Calculated properties

Q: What does RPBE on r²SCAN geometries give for Co at the W position (Co_W) in tungsten silicide (space group I4/mmm, no. 139)?
A: The μ(Co) is 0.86 μ_B.

Task: estimate the r2SCAN result for Co_Zn at the ISF on the (111) plane in zinc monosulfide (space group F-43m, no. 216) (charge 0).
Answer: magnetic moment of the cobalt atom on the lattice site closest to the fault 2.47 μ_B and m_Co away from the fault (bulk-like site) 2.46 μ_B

Task: estimate the PBEsol on r²SCAN geometries result for a substitutional Co impurity (Co_W) in wolfram (space group Pm-3n, no. 223) (the lowest of the inequivalent sites).
Answer: μ(Co) 0.0 μ_B

Task: estimate the r2SCAN result for Co substituting for Cd at the I2 intrinsic stacking fault on (0001) in cadmium monosulfide (space group P63mc, no. 186) (charge 0).
Answer: magnetic moment of the cobalt atom on the lattice site closest to the fault 2.50 μ_B and m_Co away from the fault (bulk-like site) 2.50 μ_B

Task: estimate the PBEsol on r²SCAN geometries result for vacancy-assisted Co migration in dititanium nitride (space group P42/mnm, no. 136) (on Ti's site, paired with a vacancy of Ti).
Answer: magnetic moment of the cobalt atom in the minimum-energy configuration 0.0 μ_B

Task: estimate the PBEsol on r²SCAN geometries result for vacancy-assisted Co migration in titanium (space group P63/mmc, no. 194) (on Ti's site, paired with a vacancy of Ti).
Answer: magnetic moment of the cobalt atom in the minimum-energy configuration 0.0 μ_B

Task: estimate the r2SCAN result for Co substituting for Cu at the unstable stacking fault for 1/2[1-10] slip on (110) in copper (space group Fm-3m, no. 225).
Answer: magnetic moment of the cobalt atom on the lattice site closest to the fault 1.84 μ_B and m_Co away from the fault (bulk-like site) 1.83 μ_B

Task: estimate the optB86b-vdW on r²SCAN geometries result for Co migration by the vacancy mechanism in W2C (space group P-31m) (on W's site, paired with a vacancy of W).
Answer: magnetic moment of Co at the transition state 0.24 μ_B

Task: estimate the RPBE on r²SCAN geometries result for Co on Al's site in CuAl2 (space group I4/mcm).
Answer: μ(Co) 0.96 μ_B

Q: What does r2SCAN give for Co substituting for Ir at the unstable stacking fault for 1/6[11-2] slip on (111) in iridium (space group Fm-3m, no. 225)?
A: The magnetic moment of the cobalt atom on the lattice site closest to the fault is 1.97 μ_B and the m_Co away from the fault (bulk-like site) is 1.98 μ_B.

Q: What does PBEsol on r²SCAN geometries give for Co on Ru's site in RuTi (space group Pm-3m)?
A: The μ(Co) is 0.36 μ_B.

Task: estimate the PBEsol on r²SCAN geometries result for Co migration by the vacancy mechanism in Ti5Si3 (space group P63/mcm) (on Ti's site, paired with a vacancy of Ti).
Answer: magnetic moment of the cobalt atom in the minimum-energy configuration 0.0 μ_B

Q: What does optB86b-vdW on r²SCAN geometries give for vacancy-assisted Co migration in titanium aluminum nitride Ti2AlN (space group P63/mmc, no. 194) (on Al's site, paired with a vacancy of Al)?
A: The magnetic moment of Co at the transition state is 0.55 μ_B.

Task: estimate the optB86b-vdW on r²SCAN geometries result for Co at the Mo position (Co_Mo) in molybdenum hemicarbide (space group Pbcn, no. 60).
Answer: μ(Co) 0.0 μ_B

Q: What does PBEsol on r²SCAN geometries give for Co diffusing interstitially in tungsten mononitride (space group Pm-3m, no. 221)?
A: The magnetic moment of Co at the transition state is 0.0 μ_B.